DFT results

## CaCo2O6 (P-31m), +2.25% uniaxial strain along [11-20]
GGA-PBEsol results
remark: without LO-TO splitting
top zone-centre optical mode: 668 cm-1

## VPt5 (Cmmm)
r2SCAN meta-GGA results
net magnetization: 0.21 μB/atom

## CsRbSF6 (P3m1)
OFR2 results
volume per atom: 16.6 Å^3/atom

## In3TeS2 (C2/m)
rVV10 results
volume per atom: 31.1 Å^3/atom

## Nb2O2IBr3 (P1)
CHGNet 0.3.0+D3(BJ) (machine-learned potential) results
volume per atom: 23.5 Å^3/atom

## FrRb2Ag3Bi2 (R-3m)
GGA-PBEsol results
remark: doubtful
mean electronic dielectric constant ε_∞: 9.607
n_∞ (orientational average): 3.099

## VMoSe3Te (P3m1)
DFT-LDA results
remark: doubtful: it includes the strain energy of another functional's geometry
E_form: -0.57 eV atom⁻¹

## SrCaAg2Cu2Si4 (C222)
HSE06 hybrid DFT results
computed VBM–CBM gap: 0.00 eV

## HgMg5S3Se3 (P3m1)
r2SCAN meta-GGA results
lowest optical phonon frequency at Γ (imaginary shown as negative): 23.16 cm-1
mean electronic dielectric constant ε_∞: 4.639
n_∞ (orientational average): 2.154

## ordered In0.75Al0.25Sb0.25As0.75 (Pmm2), at 2 gigapascals
HSE06 hybrid DFT results
computed lowest direct band-gap energy E_dir: 0.725 eV

## YLuV2O8 (I-4)
AM05 results
conduction-band effective mass: 2.45 m₀

## CrTiWN3 (P3m1)
GGA-PBEsol results
E_form: -0.95 eV atom⁻¹

## ordered CsK0.5Rb0.5Se0.25S0.75 (Fmm2)
AM05 results
remark: doubtful: it includes the strain energy of another functional's geometry
ΔE_mix vs. P-4m2 Cs2KRbS2 and P-4m2 Cs2KRbSe2: 1.695 meV per atom

## La2PdSi3 (Pmm2), ε_biax = +1% in the (001) plane
r2SCAN meta-GGA results
N(E) within ~0.2 eV of E_F: 0.382 states/eV per atom
E(ε) − E(0): 2.307 meV per atom
mean in-plane stress (negative in compression): 1.658 GPa

## BaAg2Se2 (P-3m1)
GGA-PBEsol results
lowest optical phonon frequency at Γ (imaginary shown as negative): 39.47 cm-1

## SrGaH5 (F-43m), on the lattice of BaGaH5
HSE06 hybrid DFT results
⟨d_NN⟩: 1.968 Å
average of the 16 shortest interatomic distances from the Sr site: 2.916 Å